First-principles data

Cr2SbAsO6 in R3 by DFT (r2SCAN) -> mass density 4.59 g cm⁻³, ΔE vs. competing phases -3 meV atom⁻¹, E<sub>coh</sub> per atom 4.84 eV per atom